Calculated properties

Within sX-LDA, a neutral Cu interstitial in CrSCl [Pmmn] (24-atom cell) is found to have a calculated widest band gap in the vicinity of the Fermi level of 0.440 eV, a calculated electronic gap between occupied and empty levels of 0.000 eV, a total spin magnetic moment of the cell of 25 μB and a maximum spin magnetic moment on a single atom of 3.604 μB.
A nanosheet of ZrSSe was studied in PBEsol, where its calculated band gap E_g equals 0.57 eV.
Within r²SCAN+SOC, TaPd3 (001) [Pmmn] (film thickness 9.7 Å) is found to have a calculated band gap E_g of 0.00 eV.
Within PBEsol, Au4InGa2 (10-11) [R-3m] (film thickness 10.9 Å) is found to have a surface energy γ of 0.63 J/m².
Pb3S2Se (010) [Immm] (film thickness 12.0 Å) was studied in HISS (remark: doubtful: it includes the strain energy of another functional's geometry), where its surface energy γ equals 0.12 J/m².
Within r2SCAN, Si5Ge3C2 [Cm] is found to have an atomic volume of 16.5 Å³/atom.
Within rVV10, a (100)-cut slab of SrLa4Pt4 (about 10 Å thick, orientation given in the ordered crystal's axes, with yttrium in place of the outermost lanthanum) is found to have a work function φ of 3.49 eV.
Within PBEsol+SOC, matlockite-type GdOCl is found to have a maximum spin magnetic moment on a single atom of 6.739 μB and a maximum on-site orbital magnetic moment (absolute value) of 0.016 μB.
Within PBEsol, a Nb_Mo center (site 2 of 2) in Ba3MoO6 [R-3] (1 in every 4 substituted) is found to have a total spin magnetic moment of the cell of 1 μB and a maximum spin magnetic moment on a single atom of 0.093 μB.
A Cd_V center in 1T-VSe2 (1 in every 9 substituted) was studied in r²SCAN+D3(BJ), where its electronic density of states near the Fermi level (within about 0.4 eV) equals 0.506 states/eV per atom, its spin polarization near E_F equals 52.19 % and its maximum spin magnetic moment on a single atom equals 1.432 μB.
A neutral Ge vacancy in Sr4Zn3Ge [Pmm2] (32-atom cell) was studied in vdW-DF, where its electronic density of states near the Fermi level (within about 0.4 eV) equals 0.767 states/eV per atom.
Cs4RhO4 (010) [C2/m] (film thickness 6.6 Å) was studied in r²SCAN+D3(BJ)-ATM, where its net magnetic moment μ equals 0.33 μB/atom.
CrNi5 [P-62m] was studied in r²SCAN+rVV10, where its electronic density of states near the Fermi level (within about 0.4 eV) equals 1.197 states/eV per atom, its spin polarization near E_F equals -20.80 % and its maximum spin magnetic moment on a single atom equals 2.452 μB.
Within r2SCAN, a (11-20)-cut slab of Sc4Pt2CuZn (approximately 9 Å thick, {110} in cubic notation, with nickel replacing the outermost copper) is found to have a work function φ of 3.65 eV.
A W_V center in Ti3VC2N2 [P4/mmm] (1 in every 4 substituted) was studied in r2SCAN, where its energy of substitution equals 1.26 eV.
A Mg_i[0] center in BaMg9Al3 [P-1] (26-atom host supercell, chemical potentials taken from the elemental phases) was studied in HSE06 (remark: doubtful: it includes the strain energy of another functional's geometry), where its energy of formation equals 1.58 eV.
A sheet of PH4Br [P4/nmm] (1 layer) was studied in GLLB-SC, where its electron effective mass equals 1.14 m_0.
CaPb2SnTeS3 [Pm] was studied in MACE-MPA-0 (machine-learned potential), where its highest Γ-point phonon frequency of the simulation cell equals 214.5 1/cm and its ΔE_mix vs. P2/m CaPb2SnTe4 and P2/m CaPb2SnS4 equals 20.25 meV/atom.
Within PBEsol, a (001)-cut slab of BaCaSn (thickness ≈ 10 Å, Pd substituted for the outermost Ba) is found to have an electronic density of states near the Fermi level (within about 0.2 eV) of 0.577 states/eV per atom.
A Ge_Ta center (site 2 of 2) in 6R-TaS2 (1 in every 8 substituted) was studied in r²SCAN+rVV10, where its electronic density of states near the Fermi level (within about 0.4 eV) equals 0.381 states/eV per atom.
Within AM05, a V_O[0] center in Ti4C3O [Cmmm] (supercell of 32 atoms) is found to have an electronic density of states near the Fermi level (within about 0.4 eV) of 0.316 states/eV per atom.
Within PBEsol, a Co_Be center in wurtzite BeO [P63mc] (1 in every 36 substituted) is found to have a total spin magnetic moment of the cell of 3 μB and a maximum spin magnetic moment on a single atom of 2.288 μB.
Within r²SCAN+D3(BJ), a Se_S center (site 3 of 4) in TiSn3S8 [P-3m1] (1 in every 24 substituted) is found to have an energy of substitution of 0.30 eV.
The (100) surface of MnAuAg [I4mm] (5.0 Å film) was studied in r2SCAN (remark: doubtful: it includes the strain energy of another functional's geometry), where its surface energy γ equals 1.34 J/m².
Within r2SCAN, a V_O[0] center (3-fold site) in Al2O3 [Cm] (O-rich case, periodic cell with 30 atoms) is found to have an energy of formation of 7.23 eV.
A neutral S vacancy (site 4 of 5) in Mg2Cd3S5 [R3m] (30-atom cell, from the pure elements) was studied in HSE06 (remark: doubtful: it includes the strain energy of another functional's geometry), where its energy of formation equals 3.29 eV.
A Cd_Pd center in SrPdGe3 [I4mm] (1 in every 5 substituted) was studied in HSE06, where its energy of substitution equals 1.90 eV.
Within HSE06, a Bi_Si center (site 6 of 7) in Si7C3Ge4 [P1] (1 in every 14 substituted) is found to have an electronic density of states near the Fermi level (within about 0.4 eV) of 0.081 states/eV per atom.
A neutral Zn vacancy (6-fold site) in CdZnSiO4 [Cm] (28-atom cell) was studied in PBEsol, where its calculated widest band gap in the vicinity of the Fermi level equals 1.275 eV and its calculated electronic gap between occupied and empty levels equals 0.000 eV.
Within PBEsol, Ag2SnTe3 (010) [Fdd2] (film thickness 13.5 Å) is found to have a surface energy γ of 0.31 J/m².
HfPdCuSi2 (100) [I-4m2] (film thickness 3.8 Å) was studied in r²SCAN+D3(BJ)-ATM+SOC, where its work function φ equals 4.26 eV.
Within HSE06, a neutral As-on-In antisite (next to 1 As and 3 Sb) in In2Al5As6Sb [Cm] (42-atom cell, from the pure elements) (remark: doubtful: it includes the strain energy of another functional's geometry) is found to have an energy of formation of 0.77 eV.